## scandium ruthenium rhodium silicide (Sc8Ru3Rh3Si2) [Pm-3m, No. 221]
DFT (r2SCAN) results
mass density: 6.39 g/cm³
decomposition energy (negative if stable): 89 meV/atom
E_coh: 5.59 eV per atom
N(EF): 0.37 per eV per atom

## Mn5ZrSi8O24 [C222, No. 21]
r²SCAN+U+rVV10 results
mass density: 3.98 g/cm³
decomposition energy (negative if stable): 40 meV/atom

## K2Hf2O5 [Fddd]
DFT (PBE) results
mass density: 4.74 g/cm³
E_coh: 6.07 eV per atom

## manganese vanadium oxide (Mn2V3O8) [C2/m, No. 12]
r²SCAN+U results
mass density: 4.55 g/cm³
decomposition energy (negative if stable): 26 meV/atom

## Na2ZnSnSe4 [I-4]
r²SCAN+rVV10 results
mass density: 4.13 g/cm³
E_coh: 3.17 eV per atom

## LiCr5Se8 [C2/m]
DFT (r2SCAN) results
mass density: 5.22 g/cm³
decomposition energy (negative if stable): 42 meV/atom
E_coh: 3.68 eV per atom

## CaEu(CO3)2 [P21/m, No. 11]
DFT (r2SCAN) results
mass density: 4.14 g/cm³
decomposition energy (negative if stable): 26 meV/atom
E_coh: 6.04 eV per atom

## Ni2TeO6 [P312]
DFT (r2SCAN) results
mass density: 6.20 g/cm³
decomposition energy (negative if stable): 17 meV/atom
E_coh: 4.21 eV per atom

## CsCrBr3 [Cmcm]
r²SCAN+rVV10 results
mass density: 4.53 g/cm³
decomposition energy (negative if stable): 12 meV/atom
E_coh: 3.25 eV per atom

## As5N2S8Cl5 [P1, No. 1]
r²SCAN+D4 results
mass density: 2.70 g/cm³
decomposition energy (negative if stable): 202 meV/atom

## rhodium diarsenide [Pa-3, No. 205]
DFT (PBE) results
mass density: 7.80 g/cm³
decomposition energy (negative if stable): 141 meV/atom
E_coh: 4.25 eV per atom
N(EF): 0.88 per eV per atom
measured: RhAs2 (arsenopyrite, P21/c): density = 8.127 g/cm³ (298 K)

## vanadium rhenium boride (V5Re2B8) [Immm, No. 71]
DFT (PBE) results
mass density: 8.69 g/cm³
decomposition energy (negative if stable): 39 meV/atom
E_coh: 6.84 eV per atom

## BeCr12GeO21 [R3]
r²SCAN+U results
mass density: 5.16 g/cm³
decomposition energy (negative if stable): 38 meV/atom

## Tl10SeI8 [P1, No. 1]
DFT (PBE) results
mass density: 5.90 g/cm³
decomposition energy (negative if stable): 30 meV/atom
E_coh: 2.35 eV per atom

## SrFe2OS2 [Pmmn, No. 59]
DFT (r2SCAN) results
mass density: 4.13 g/cm³
decomposition energy (negative if stable): -7 meV/atom
E_coh: 4.80 eV per atom

## ordered Cs2K0.5Li0.5FeF6 [R-3m, No. 166]
r²SCAN+U results
mass density: 4.25 g/cm³
decomposition energy (negative if stable): -3 meV/atom

## RbLiSi2O5 [Cc, No. 9]
DFT (r2SCAN) results
mass density: 2.47 g/cm³
decomposition energy (negative if stable): 41 meV/atom
E_coh: 5.64 eV per atom

## beryllium aluminum vanadium oxide (BeAl2VO6) [Pna21, No. 33]
r²SCAN+U results
mass density: 4.03 g/cm³
decomposition energy (negative if stable): 8 meV/atom

## dysprosium cobalt boride (Dy3Co11B4) [P6/mmm, No. 191]
DFT (PBE) results
mass density: 9.20 g/cm³
decomposition energy (negative if stable): 3 meV/atom
N(EF): 1.04 per eV per atom

## chromium tungsten fluoride (CrWF6) [R-3, No. 148]
r²SCAN+U results
mass density: 5.62 g/cm³

## intermetallic TbNiIn2 [Cmcm, No. 63]
DFT (PBE) results
mass density: 8.78 g/cm³
decomposition energy (negative if stable): -2 meV/atom
N(EF): 0.49 per eV per atom

## barium gadolinium scandium oxide (Ba3Gd2Sc2O9) [R32, No. 155]
DFT (PBE) results
mass density: 6.18 g/cm³
decomposition energy (negative if stable): -4 meV/atom
E_coh: 6.26 eV per atom

## marcasite iron ditelluride [Pnnm, No. 58]
DFT (r2SCAN) results
mass density: 8.13 g/cm³
decomposition energy (negative if stable): 25 meV/atom
E_coh: 3.13 eV per atom
measured: density = 8.07 g/cm³ (marcasite, from X-ray cell), cohesive energy = 3.02 eV per atom (atomization enthalpy at 298 K, from formation enthalpy)

## lithium lanthanum niobium oxide (LiLaNb2O7) [I-4m2, No. 119]
DFT (r2SCAN) results
mass density: 4.97 g/cm³
decomposition energy (negative if stable): 73 meV/atom
E_coh: 6.53 eV per atom